Simulation summary

Calculations on a surface Hf atom (bonded to 4 O, and to 2 O of the adsorbate; 0.8 Å below the adsorbate-free surface's top heavy atom) beside intact adsorbed Mo(CO)6 on bare (001) surface of monoclinic HfO<sub>2</sub> (adsorbed at an areal density of 0.95/nm²) with r2SCAN on r2SCAN+rVV10 geometries (remark: the surface is metastable, as it has a lower form; a bond of the surface opens) yield a ground-state partial charge on Hf from Bader analysis of 2.61 e.